DFT results

* Fe3Co2 (P-3m1), -4.5% biaxial strain in the (0001) plane, other dimensions held: DFT (r2SCAN) DOS within ~0.2 eV of EF 0.318 states/eV per atom, spin polarisation of the electronic states near the Fermi level -46.24 %, largest on-site spin moment 2.906 Bohr magnetons
* MoGe3S4Se4 (P3m1): SCAN+rVV10 DOS within ~0.4 eV of EF 0.310 states/eV per atom
* CdAl2Mg2S6 (C2/m, No. 12): hybrid DFT (HSE06) calculated minimum direct energy gap 2.788 eV
* ReSnTe4 (C2/m, No. 12): DFT (LDA) (remark: doubtful: it includes the strain energy of another functional's geometry) ΔEf 0.0 eV per atom